First-principles data

When P on Si's site next to a vacancy of N in beta-Si3N4 (P63/m) (charge -1, spin 1/2, on the N site with 3 Si at a mean 1.74 Å, about C1 symmetry, nucleus: N with 3 Si at 1.72 to 1.81 Å, 3.3 Å from the atom with the most spin) is calculated with HSE06 hybrid DFT (remark: this charge is never the stable one), the ¹⁴N isotropic hyperfine coupling constant is 31.7 MHz, the ¹⁴N anisotropic hyperfine constant b (A∥ = a + 2b) is 1.56 MHz, the CQ(¹⁴N) is -2.28 MHz, the asymmetry of the EFG tensor is 0.20, the spin density integrated over the atom's Voronoi cell is 0.047 electrons and the PAW-sphere s spin population of the atom is 0.010 electrons.